Calculated properties

With r²SCAN, we obtain for In2 Ir1 Y5 (space group Pnma) a shortest Y–Ir bond length of 2.80 Å and a shortest Y–In bond length of 3.15 Å.
With r²SCAN, we obtain for As2 Au1 Pd7 (space group I4/mmm) a shortest Pd–As bond length of 2.46 Å and a shortest Pd–Au bond length of 2.85 Å.